Simulation summary

* migration of Pd atoms through the bulk copper lattice: r²SCAN (remark: this method missed its lab check) relative energy of substitutional Pd, referenced to the most stable Pd state there 0.00 eV, relative energy of the substitutional Pd–vacancy pair on Cu sites, referenced to the most stable Pd state there 1.12 eV